First-principles data

Al₂BIn₂N₅ (space group R3m, rhombohedral) by vdW-DF-cx -> CBM effective mass 0.16 m0
HgPb₂S₃ (space group Immm, orthorhombic) by DFT (PBE) -> computed band-gap energy 0.00 eV